DFT results

At the PBEsol+DMFT level, RuTi2O6 in No. 149 (ε_biax = +0.75% in the (0001) plane) shows a highest long-lived on-site d-electron moment in the paramagnetic (PM) phase of 1.600 μB and a maximum equal-time d-shell moment of 2.022 μB.
At the PBEsol+DMFT level, ReFe6Ge6 in No. 191 shows a highest long-lived on-site d-electron moment in the paramagnetic (PM) phase of 1.316 μB, a maximum equal-time d-shell moment of 2.068 μB and a mass enhancement m*/m of 3.231.
At the PBEsol+DMFT level, Ni4Cu5 in I4/mmm shows a highest long-lived on-site d-electron moment in the paramagnetic (PM) phase of 0.239 μB, a maximum equal-time d-shell moment of 0.996 μB and a mass enhancement m*/m of 1.897.
According to PBEsol+DMFT, Ni2Mo3O8 in No. 186 ((0001) biaxial strain, ε_∥ = +2%, ε_⊥ = 0) (remark: doubtful: a label or description may not fit the structure that was computed) has a highest long-lived on-site d-electron moment in the paramagnetic (PM) phase of 1.886 μB and a maximum equal-time d-shell moment of 1.930 μB.
At the PBEsol+DMFT level, MnPt7 in No. 139 shows a highest long-lived on-site d-electron moment in the paramagnetic (PM) phase of 3.945 μB and a maximum equal-time d-shell moment of 4.053 μB.
According to PBEsol+DMFT, Ti6Ga2C in No. 225 has a highest long-lived on-site d-electron moment in the paramagnetic (PM) phase of 0.277 μB, a maximum equal-time d-shell moment of 1.632 μB and a mass enhancement m*/m of 1.250.
At the PBEsol+DMFT level, Cu2GaFeO4 in No. 187 shows a highest long-lived on-site d-electron moment in the paramagnetic (PM) phase of 4.732 μB and a maximum equal-time d-shell moment of 4.757 μB.
According to PBEsol+DMFT, Ti4InN2S in P-6m2 (-1.2% biaxial strain in the (11-20) plane) has a highest long-lived on-site d-electron moment in the paramagnetic (PM) phase of 0.090 μB, a maximum equal-time d-shell moment of 1.553 μB and a mass enhancement m*/m of 1.193.
At the PBEsol+DMFT level, Ti2AlC MAX phase in No. 194 (-2% [0001] uniaxial strain) shows a highest long-lived on-site d-electron moment in the paramagnetic (PM) phase of 0.076 μB, a maximum equal-time d-shell moment of 1.554 μB and a mass enhancement m*/m of 1.101.
According to PBEsol+DMFT, Mo2SSeTe2 in P3m1 has a highest long-lived on-site d-electron moment in the paramagnetic (PM) phase of 0.092 μB, a maximum equal-time d-shell moment of 1.766 μB and a mass enhancement m*/m of 1.077.
According to PBEsol+DMFT, YRh2GaSi in P4/nmm has a highest long-lived on-site d-electron moment in the paramagnetic (PM) phase of 0.023 μB, a maximum equal-time d-shell moment of 1.172 μB and a mass enhancement m*/m of 1.037.
According to PBEsol+DMFT, Ta3VMn4Co8 in No. 221 (ε_biax = +0.5% in the (111) plane) has a highest long-lived on-site d-electron moment in the paramagnetic (PM) phase of 3.423 μB and a maximum equal-time d-shell moment of 3.605 μB.
At the PBEsol+DMFT level, Fe3Co4Si in Cmmm shows a highest long-lived on-site d-electron moment in the paramagnetic (PM) phase of 2.482 μB and a maximum equal-time d-shell moment of 2.720 μB.
At the PBEsol+DMFT level, CoAl2TeO8 in No. 65 shows a highest long-lived on-site d-electron moment in the paramagnetic (PM) phase of 0.951 μB and a maximum equal-time d-shell moment of 1.504 μB.
At the PBEsol+DMFT level, LaNiSn2 in No. 63 (ε_biax = -0.8% in the (001) plane) shows a highest long-lived on-site d-electron moment in the paramagnetic (PM) phase of 0.051 μB, a maximum equal-time d-shell moment of 0.952 μB and a mass enhancement m*/m of 1.119.
According to PBEsol+DMFT, Co3RuAg6Cu6 in No. 6 (-0.5% [100] uniaxial strain) has a highest long-lived on-site d-electron moment in the paramagnetic (PM) phase of 1.395 μB, a maximum equal-time d-shell moment of 1.790 μB and a mass enhancement m*/m of 3.356.